* Ga6P5As (P3m1), +6.75% shear strain between [0001] and [1-100]: WC calculated energy gap 0.87 eV
* AgSn2 (P6/mmm), on the lattice of AgBi2: DFT (PBEsol) near-Fermi-level density of states (DOS, window half-width ≈ 0.2 eV) 0.507 states/eV per atom, mean magnitude of the group velocity on the Fermi surface 8.438 10⁵ m/s
* ZrTaTi₆Si₈ (Pmm2, orthorhombic), under 12 GPa: MACE-MPA-0 (machine-learned potential) volume 13.9 Å³/atom
* Ga₄N₃As (P3m1, trigonal): r²SCAN+rVV10 near-Fermi-level density of states (DOS, window half-width ≈ 0.2 eV) 0.097 states/eV per atom
* ordered Cd₀.₇₅Hg₀.₂₅Se (P-43m, cubic): PET-MAD-S 1.6 (machine-learned potential) frequency of the lowest Γ-point optical mode (negative values denote imaginary frequencies) 24.21 cm⁻¹
* kesterite Cu₂ZnSnS₄: PBE+D3(BJ) (remark: doubtful: the gap is so narrow that the bands may be crossed or inverted) calculated energy gap 0.05 eV
* CaAgAs (P-62m, hexagonal), biaxially strained by +1.6% in the (0001) plane: DFT (r2SCAN) (remark: without LO-TO splitting) top zone-centre optical mode 229 cm⁻¹
* ordered Al₀.₇₅In₀.₂₅P (P-43m, cubic), biaxially strained by +1% in the (001) plane, cell otherwise fixed: GFN1-xTB (tight binding) frequency of the lowest Γ-point optical mode (negative values denote imaginary frequencies) 82.33 cm⁻¹
* ordered Hf₀.₂Ti₀.₈S₀.₆Se₁.₄ (P3m1, trigonal), biaxially strained by +2.4% in the (0001) plane: PBE+D3(BJ) volume 21.2 Å³/atom
* BiSb₃Zr₄O₁₄ (R-3m, rhombohedral): HSE06@PBE calculated lowest direct bandgap 3.212 eV
* LaYAl₂O₆ (P4/mmm, tetragonal), under 5 GPa: PW91 calculated energy gap 3.21 eV
* MgCd₂Zn₃O₆ (C222, orthorhombic): DFT (PBE) average electron effective mass 0.12 m_e